Computed values

2D heterostructure MoO3/PbI2 by r2SCAN+rVV10 (remark: unreliable, as it has next to no gap) → interfacial binding energy (Eb) 6.92 meV/Å², interlayer distance 3.18 angstrom, interfacial dipole 0.449 eV
2D heterostructure ZrS2/PtTeS by r2SCAN+rVV10 → interfacial binding energy (Eb) 14.4 meV/Å², interlayer distance 3.22 angstrom, interfacial dipole -0.0375 eV